Computed values

1. Ti2Mo2Pt (I4/mmm): rMS-RPBEl E_form -0.5 eV/atom
2. CdGe2As2 (R-3m): r2SCAN+rVV10 E_form 0.0 eV/atom
3. Zr3Sn (P63/mmc): DFT-LDA E_form -0.4 eV/atom
4. K2NaLiZn2Se4 (C222): WC E_form -1.0 eV/atom
5. BaPtIn3 (I4mm): TM E_form -0.5 eV/atom
6. In5C3N (P63mc): DFT-LDA (remark: doubtful: it includes the strain energy of another functional's geometry) E_form 0.8 eV/atom
7. Ca2Cu3 (P-3m1): r2SCAN meta-GGA E_form -0.1 eV/atom
8. CaMg2H6 (P4/mmm): HSE06 hybrid DFT E_form -0.3 eV/atom
9. Ba2CaSnTe4 (P2/m): rSCAN (remark: doubtful: it includes the strain energy of another functional's geometry) E_form -1.5 eV/atom
10. BaTeSe2 (P4mm): BEEF-vdW E_form -1.1 eV/atom
11. V4In3 (P6/mmm): MS0 (remark: not the ground state; doubtful) E_form 0.4 eV/atom
12. PdSnSb2 (Cmmm): r2SCAN meta-GGA E_form -0.1 eV/atom
13. ordered Cd0.25Zn0.75O (R3m): SevenNet-l3i5 (machine-learned potential) E_form -1.3 eV/atom
14. Ba2In6BiSb (Amm2): r2SCAN+SOC (remark: doubtful: it includes the strain energy of another functional's geometry) E_form -0.4 eV/atom
15. TiSiO4 (Pmc21): MACE-MPA-0+D3(BJ) (machine-learned potential) E_form -2.9 eV/atom
16. Bi4S3SeTe2 (R3m): DFT-LDA (remark: doubtful: it includes the strain energy of another functional's geometry) E_form -0.3 eV/atom
17. Na3PSe4 (Pmn2_1): r2SCAN meta-GGA E_form -0.8 eV/atom
18. PbZn3SSe3 (Pmm2): vdW-DF3-opt2 E_form -0.6 eV/atom
19. cubic Laves phase LuIr2: DFT (PBEsol) E_form -0.8 eV/atom
20. Ta2NbWC3 (R3m): OFR2 (remark: doubtful: it includes the strain energy of another functional's geometry) E_form -0.5 eV/atom
21. Hf2VSe4Te2 (P3m1): rVV10 E_form -0.9 eV/atom
22. KLiCdS2 (P2/c): r2SCAN+rVV10 (remark: doubtful: it includes the strain energy of another functional's geometry) E_form -1.1 eV/atom
23. Au5Si (P-62m): SOGGA11 E_form 0.1 eV/atom
24. SrTiPt2Ga (I-4m2): DFT (PBEsol) E_form -0.8 eV/atom
25. ordered K2S0.5Se0.5 (R-3m): PET-OMAD-S (machine-learned potential) E_form -1.1 eV/atom
26. GaSnO2 (R-3m): HSE06 hybrid DFT (remark: doubtful: it includes the strain energy of another functional's geometry) E_form -1.4 eV/atom
27. ZrTiSnSe6 (P3m1): DFT-LDA (remark: doubtful: it includes the strain energy of another functional's geometry) E_form -0.9 eV/atom
28. YScAs (P4/nmm): r2SCAN meta-GGA E_form -1.2 eV/atom
29. ordered Na0.6Li0.4I (Imm2): r2SCAN meta-GGA E_form -1.5 eV/atom
30. NaRhSe2 (R3m): r2SCAN meta-GGA E_form -0.8 eV/atom
31. Hf4NbMoC6 (C2/m): r2SCAN+SOC E_form -0.9 eV/atom
32. Hg2SnSiBi4 (I-4): r2SCAN meta-GGA E_form 0.2 eV/atom